First-principles data

| Formula | Symmetry | Functional | Result |
|---|---|---|---|
| K3ReTeO8 | R3m | DFT-r2SCAN | mean Bader charge (K) 0.89 e; mean Bader charge (Re) 2.92 e; mean Bader charge (Te) 3.12 e; mean Bader charge (O) -1.09 e |
| NbVS4 | Cmm2, No. 35 | r2SCAN+rVV10 | mean Bader charge (Nb) 1.81 e; mean Bader charge (V) 1.48 e; mean Bader charge (S) -0.82 e |
| Rb3Au3Cl8 | C2/c, No. 15 | r2SCAN+rVV10 | mean Bader charge (Rb) 0.88 e; mean Bader charge (Au) 0.51 e; mean Bader charge (Cl) -0.52 e |
| HfZr2Ni3PdAs4 | Pm | DFT-r2SCAN | mean Bader charge (Hf) 1.64 e; mean Bader charge (Zr) 1.65 e; mean Bader charge (Ni) -0.22 e; mean Bader charge (Pd) -0.43 e; mean Bader charge (As) -0.96 e |
| Ni2CrS4 | Imma, No. 74 | DFT-r2SCAN | mean Bader charge (Ni) 0.72 e; mean Bader charge (Cr) 1.39 e; mean Bader charge (S) -0.71 e |
| KSn(SO4)F | P-1, No. 2 | DFT-r2SCAN | mean Bader charge (K) 0.90 e; mean Bader charge (Sn) 1.57 e; mean Bader charge (S) 4.06 e; mean Bader charge (O) -1.43 e; mean Bader charge (F) -0.80 e |
| Y4Ga2O9 | Pbcn | DFT-r2SCAN | mean Bader charge (Y) 2.24 e; mean Bader charge (Ga) 1.90 e; mean Bader charge (O) -1.42 e |
| ZnIn3 | P4/mmm, No. 123 | DFT-r2SCAN | mean Bader charge (Zn) -0.09 e; mean Bader charge (In) 0.03 e |